Ta2WMo (Fm-3m), W_Ta^{×}, supercell size: 32 atoms, reference: pure elements
functional: DFT-HSE06
remark: doubtful: it includes the strain energy of another functional's geometry
formation energy: 0.07 eV

Sc6WSb2 (P31m), neutral Sb vacancy, 27-atom cell, from the pure elements
functional: vdW-DF3-opt1
remark: doubtful: it includes the strain energy of another functional's geometry
formation energy: 3.93 eV

ZrVPt6 (P4/mmm), neutral Pt vacancy (next to 8 Pt, 2 V and 2 Zr), 32-atom cell, from the pure elements
functional: PET-OMat-S (machine-learned potential)
formation energy: 2.07 eV

ScAgGa (P-6m2), V_Sc^{×}, supercell size: 36 atoms, reference: pure elements
functional: DFT-HSE06
remark: doubtful: it includes the strain energy of another functional's geometry
formation energy: 2.49 eV

RuPt2CuAl8 (P422), Ru_Pt^{×} (next to 8 Al and 2 Cu), supercell size: 24 atoms, reference: pure elements
functional: DFT-PBEsol
formation energy: 0.87 eV

In8Te4Se3S (P3m1), Se_Te^{×} (site 4 of 4), supercell size: 48 atoms, reference: pure elements
functional: rVV10
formation energy: -0.43 eV

Sc2PdZn5 (P21/m), V_Pd^{×}, supercell size: 32 atoms, reference: pure elements
functional: DFT-r2SCAN
remark: doubtful: it includes the strain energy of another functional's geometry
formation energy: 1.69 eV

Hf3ZrRu4 (Pmmm), V_Ru^{×} (next to 8 Hf), supercell size: 32 atoms, reference: pure elements
functional: DFT-HSE06
remark: doubtful: it includes the strain energy of another functional's geometry
formation energy: 3.01 eV

CsPS3 (Immm), V_S^{×} (5-fold site), supercell size: 40 atoms, reference: pure elements
functional: DFT-r2SCAN
formation energy: 1.09 eV

AlGeTe3, V_Al^{×} in a sheet, supercell size: 40 atoms, reference: pure elements
functional: DFT-r2SCAN
formation energy: 3.52 eV

BaScB2O6 (R-3), V_Ba^{×}, supercell size: 40 atoms, reference: pure elements
functional: SevenNet-0 (machine-learned potential)
formation energy: 9.60 eV

Ti3Ni2Si3 (Cmcm), V_Ni^{×}, supercell size: 48 atoms, reference: pure elements
functional: DFT (LDA)
remark: doubtful: it includes the strain energy of another functional's geometry
formation energy: 2.08 eV